| Crystal | Symmetry | System | Theory | Remark | Result |
|---|---|---|---|---|---|
| Ag4BaAs2 | P4_2/mnm, No. 136 | (001) face, film thickness 10.7 Å | PBEsol | - | D(E) averaged from about 0.2 eV below to about 0.2 eV above E_F 0.230 states/eV per atom |
| Al4Ni2Co3Ru3 | P2/m, No. 10 | (100) face, film thickness 18.2 Å | PBEsol | - | work function Φ 4.83 eV |
| Al4Ga3InAs8 | Pm, No. 6 | point defect v_As[0] (site 7 of 8), supercell of 64 atoms | DD-RSH-CAM | - | calculated largest eigenvalue gap in the neighborhood of the Fermi level 0.639 eV; total spin magnetic moment of the cell 1 μB; largest on-site spin moment 0.093 μB |
| Co2Ta | Fd-3m, No. 227 | point defect Re_Co, substituted fraction x = 1/16 | HSE06 | doubtful | total spin magnetic moment of the cell 31 μB |
| β-MoB2 | R-3m | - | HISS | - | D(E) averaged from about 0.4 eV below to about 0.4 eV above E_F 0.243 states/eV per atom |
| BaO2 | Cmce, No. 64 | point defect v_Ba[0] (site 1 of 2), O-rich limit, 24-atom supercell | r2SCAN+D3(BJ)-ATM | - | formation energy E_f 1.31 eV |
| La2BaTe4 | Cmcm, No. 63 | point defect Sb_Te (next to 2 Ba and 2 La), substituted fraction x = 1/16 | HSEsol | - | calculated largest eigenvalue gap in the neighborhood of the Fermi level 0.748 eV; calculated HOMO-LUMO energy gap ΔE_HL 0.748 eV; total spin magnetic moment of the cell 1 μB; largest on-site spin moment 0.488 μB |
| BaSn2O3 | Pca21 | N substituting for O (site 2 of 3), 1 in 12 | r²SCAN | - | ΔE_sub 4.18 eV |
| Cu3LaGe2 | P6_3/mmc, No. 194 | (10-10) face, film thickness 3.5 Å | PBEsol | - | E_surf 1.38 J m-2 |
| Zn8Mg3Ca | Cm, No. 8 | - | PBEsol | - | D(E) averaged from about 0.4 eV below to about 0.4 eV above E_F 0.305 states/eV per atom |
| Zn2LaMg2 | I4/mmm, No. 139 | (100) face, film thickness 6.5 Å | PET-OMat-S (machine-learned potential) | - | E_surf 0.80 J m-2 |
| Pt5NiCu4 | P4/mmm | (110) surface, 3.8 Å film | HSE06 | doubtful | work function Φ 5.24 eV |
| GeSi13 | Cm | Ga substituting for Si (site 7 of 7), 1 in 65 | PBEsol | doubtful | ΔE_sub 0.41 eV |
| Mn4Ir7Ge6 | Im-3m | Cu substituting for Ir (6-fold site), 1 in 14 | r²SCAN | not the ground state | a 8.034 Å; mean distance between the dopant and its 6 nearest neighbours 2.467 Å; relative change in mean atomic volume -0.144 % |
| high-pressure delta-V2O5 | - | point defect N_O (site 1 of 3), 10% N substitution | r²SCAN | - | total spin magnetic moment of the cell 1 μB; largest on-site spin moment 0.727 μB |
| Ga3RhSr | I4mm, No. 107 | (100) face, film thickness 13.0 Å | WC | doubtful: the cell's symmetry or starting geometry may have kept it from a lower structure | work function Φ 3.53 eV |
| Cu3Ni2Pt | Cm, No. 8 | (010) face, film thickness 5.2 Å | vdW-DF-C09 | doubtful: it includes the strain energy of another functional's geometry | E_surf 2.72 J m-2 |
| CuPtIr4 | Amm2, No. 38 | - | HSE06 | - | atomic volume 13.9 Å³/atom |
| Zr2TiVN4 | R3m | Ni substituting for V, 1 in 4 | HSE06 | doubtful: the cell isn't fully relaxed | D(E) averaged from about 0.4 eV below to about 0.4 eV above E_F 0.274 states/eV per atom |
| Li2Nb2Se3S | P3m1 | (11-20) surface, 8.6 Å film | vdW-DF3-opt2 | - | valence band maximum below the vacuum level 4.58 eV |
| Ga2Ir4ScMg | P4/mmm, No. 123 | - | MS1 | - | D(E) averaged from about 0.4 eV below to about 0.4 eV above E_F 0.208 states/eV per atom |
| Pd4SiP | Fddd, No. 70 | point defect Ge_Si, substituted fraction x = 1/4 | BEEF-vdW | - | D(E) averaged from about 0.4 eV below to about 0.4 eV above E_F 0.579 states/eV per atom |
| ZrSn2Se6 | P-3m1 | neutral Se interstitial, 36-atom cell, from the pure elements | HSE06+D3(BJ) | doubtful: it includes the strain energy of another functional's geometry | formation energy E_f 1.35 eV |
| HfZrS2Te2 | - | Sb substituting for Te in a sheet, 8.33% Sb | r²SCAN | - | distance between the outermost atomic planes 3.844 Å; mean distance between the dopant and its 3 nearest neighbours 2.885 Å; relative variation of the area per atom -0.535 % |